DFT results

According to r²SCAN+SOC, TaNb5 (F-43m) has a density of states within about 0.4 eV of the Fermi energy of 0.942 states/eV per atom and an enthalpy of mixing ΔH_mix with respect to pure Fd-3m niobium and Fd-3m tantalum of -16.04 meV/atom.
At the r2SCAN level, a neutral C vacancy in Nb2CuC (P63/mmc) (32-atom cell) shows an average outward breathing displacement of the defect's nearest neighbours of -0.023 Å and a greatest distance moved by any host atom of 0.330 Å.
At the r²SCAN-L level, MgHfPd₂ (Cmmm, No. 65) shows a mean atomic volume of 18 A^3/atom.
According to r2SCAN, a neutral As vacancy (site 2 of 4) in Ta3MoAs4P4 (Cm) (36-atom cell, from the pure elements) has an E_f of 1.4 eV.